{"compound": "Ca4H6BrCl", "space_group": "C2/m", "system": "-0.75% biaxial strain in the (010) plane", "method": "HSE06", "calculated band-gap energy [eV]": 2.6}
{"compound": "cubic K2SnNbO6", "space_group": "Fm-3m", "method": "HSE12s", "calculated band-gap energy [eV]": 0.0}
{"compound": "cubic HgTl", "space_group": "Pm-3m", "method": "PBEsol", "calculated band-gap energy [eV]": 0.0}
{"compound": "cubic TiPtSi", "space_group": "F-43m", "system": "at 2 GPa", "method": "HSE06", "calculated band-gap energy [eV]": 1.6}
{"compound": "trigonal AlSiCN", "space_group": "P3m1", "system": "-2.4% biaxial strain in the (0001) plane", "method": "HLE17", "calculated band-gap energy [eV]": 4.1}
{"compound": "monoclinic CsTaOBr2Cl2", "space_group": "C2", "method": "HSE06", "calculated band-gap energy [eV]": 3.5}
{"compound": "trigonal ZrP2O6F2", "space_group": "P-3m1", "system": "+2% biaxial strain in the (0001) plane", "method": "TASK", "calculated band-gap energy [eV]": 5.4}
{"compound": "orthorhombic TaNiB4", "space_group": "Cmmm", "method": "PBEsol", "calculated band-gap energy [eV]": 0.0}